Calculations on an O atom (of a hydroxyl; neighbours In at 2.27 Å (which has 6 O), In at 2.30 Å (5 O), In at 2.32 Å (6 O); H at 0.977 Å; 0.98 Å from the defect) at interstitial H (charge -1; as a hydroxyl; nearest metals In at 2.3 Å, In at 2.4 Å, In at 2.4 Å, In at 2.8 Å and In at 2.9 Å) in amorphous oxide with a metal composition of In:Ga:Zn = 3:1:2 with r2SCAN (remark: such values missed their lab check; a learned potential made the glass; it may ionize in a larger cell; metals trap two of the electrons, and in HSE06 such forms are almost never as stable as charge +1) yield a NQCC C_Q for ¹⁷O of -5.85 MHz and an electric-field-gradient (EFG) asymmetry η of 0.14.

Calculations on the reaction [C7H5O2]* + Ru(tmm)(CO)3 → [C7H5O2]Ru(tmm)(CO)2* + CO (Ru(tmm)(CO)3 = tricarbonyl(trimethylenemethane)ruthenium) at a full inhibitor layer of benzoic acid (bound by PhCOOH + OH* → C7H5O2* + H2O; 0.7 per nm²) on methylated a-SiO$_{2}$ (SiOCH model) with 2.8 Si-CH$_{3}$ and 1.4 OH per nm² (supercell area of 1.45 nm²) with rev-vdW-DF2//r2SCAN+rVV10 (remark: not checked against measurements; one patch of a glass that a learned potential made; the slab may have a lower form) yield a reaction energy from the separated reactants to the adsorbed products of 1.05 eV and a reaction energy from the separated reactants to the separated products of 1.06 eV.

With r2SCAN ΔSCF on r2SCAN+rVV10 geometries, we obtain for a surface O atom (bonded to Ir, and to Ta of the adsorbate; 0.7 Å above the adsorbate-free surface's top heavy atom) beside intact adsorbed TaCl5 on Ir(111) slab with a p(2×2) array of O adatoms in threefold fcc positions (¼ monolayer) (surface coverage 0.98 nm⁻²) (remark: its lab check passed, but had no case like this; at best metastable, as a reacted form is lower; a bond of the surface opens) an O 1s BE (vs. E$_{F}$, one-point calibration to experiment) of 529.75 eV.

Calculations on an O atom (neighbours Zn at 1.96 Å (which has 3 O), Zn at 1.97 Å (4 O), In at 2.11 Å (5 O), In at 2.16 Å (5 O); 2.71 Å from the defect) at an O vacancy (charge 0; the missing O was bonded to 2 In and 2 Zn; nearest metals Zn at 1.7 Å, In at 1.8 Å, In at 2.0 Å, Zn at 2.4 Å and Zn at 3.1 Å) in amorphous In-Ga-Zn oxide (In:Ga:Zn = 5:1:6) with HSE06 on r2SCAN geometries (remark: such values missed their lab check; a learned potential made the glass) yield a NQCC C_Q for ¹⁷O of 2.07 MHz and an electric-field-gradient (EFG) asymmetry η of 0.73.